Ta5Si3N [P63/mcm], dilute Zn solute | r2SCAN meta-GGA | heat of solution of Zn 0.42 eV | heat of solution of Zn at saturation 0.42 eV | change of volume by one atom of Zn 1.3 Å³
cubic Mn3Co8Si5 [No. 221], single zinc impurity atom | r2SCAN meta-GGA | heat of solution of Zn 0.04 eV | heat of solution of Zn at saturation 0.17 eV | change of volume by one atom of Zn 0.4 Å³
cubic TiW3 [No. 225], single zinc impurity atom | r2SCAN meta-GGA | heat of solution of Zn 0.33 eV | heat of solution of Zn at saturation 0.87 eV | change of volume by one atom of Zn -0.9 Å³
monoclinic TiNb5C6 [No. 12], single zinc impurity atom | r2SCAN meta-GGA | heat of solution of Zn 2.59 eV | heat of solution of Zn at saturation 2.59 eV | change of volume by one atom of Zn 1.2 Å³
cubic FeCo7 [No. 225], single zinc impurity atom | r2SCAN meta-GGA | heat of solution of Zn 0.02 eV | heat of solution of Zn at saturation 0.14 eV | change of volume by one atom of Zn 1.1 Å³
TaRu3 [Pm-3m], dilute Zn solute | r2SCAN meta-GGA | heat of solution of Zn -0.26 eV | heat of solution of Zn at saturation 0.40 eV | change of volume by one atom of Zn -0.1 Å³
γ′-Cu3Al, single zinc impurity atom | r2SCAN meta-GGA | heat of solution of Zn -0.17 eV | heat of solution of Zn at saturation 0.01 eV | change of volume by one atom of Zn -0.6 Å³ | binding energy of Zn with a vacancy 0.04 eV
Ti6CN [P-31c], dilute Zn solute | r2SCAN meta-GGA | heat of solution of Zn 1.48 eV | heat of solution of Zn at saturation 2.10 eV | change of volume by one atom of Zn 11.8 Å³
Co6GeB2 [Immm], dilute Zn solute | r2SCAN meta-GGA | heat of solution of Zn 0.18 eV | heat of solution of Zn at saturation 0.30 eV | change of volume by one atom of Zn 0.1 Å³
tetragonal CoNiSi4 [No. 123], single zinc impurity atom | r2SCAN meta-GGA | heat of solution of Zn 0.43 eV | heat of solution of Zn at saturation 0.54 eV | change of volume by one atom of Zn 3.0 Å³